Calculated properties

Task: estimate the SevenNet-l3i5 (machine-learned potential) result for SnSi2Ge3 [P3m1, No. 156] (uniaxial strain ∥ [0001]: +1%).
Answer: lowest Γ-point phonon frequency excluding acoustic modes (imaginary reported as negative) 52.76 cm^-1

Q: What does SevenNet-0 (machine-learned potential) give for hcp Al [P63/mmc]?
A: The lowest Γ-point phonon frequency excluding acoustic modes (imaginary reported as negative) is 123.1 cm^-1.

Q: What does WC give for HfZr2Ga [Fm-3m]?
A: The theoretical energy band gap is 0.00 eV.

Q: What does r2SCAN give for Mg3Zn4O7 [Cm] (Cm order with 43% unlike pairs)?
A: The theoretical energy band gap is 2.03 eV.